Calculated properties

r2SCAN with HSE06 band edges gives a largely disordered BeZn/amorphous HfO2 gate stack, with 7 interfacial O atoms per nm² (remark: a learned potential made the glass; doubtful) a hole injection barrier of 4.236 eV.
r2SCAN with hybrid band edges predicts that amorphous Ti0.7Sn0.3O2 on top of 4H-SiC (remark: a learned potential made the glass) has a hole barrier height of 1.852 eV.
r2SCAN with hybrid band edges gives amorphous Hf0.6Zr0.4O2 on top of GaN (remark: a learned potential made the glass) a hole barrier height of 1.188 eV.
r2SCAN with hybrid band edges predicts that amorphous Zr0.8Ca0.2O1.8 on top of GaN (remark: a learned potential made the glass) has a hole barrier height of 1.137 eV.